Calculated properties

Pt_i in 2H-tungsten diselenide (P63/mmc, No. 194) was studied in DD-RSH-CAM, where its minimum Pt–Se interatomic distance in charge state 0 equals 2.31 Å.